{"formula": "H interstitial in amorphous Sn-Zn-O (Sn:Zn = 1:2)", "case": "independent structural model 5 with 154 atoms", "xc": "r²SCAN", "remark": "a learned potential made the glass; not checked against measurements", "mean energy over all O sites relative to the most stable form found, charge +1 [eV]": 0.72, "site-to-site energy standard deviation over all O sites, charge +1 [eV]": 0.35}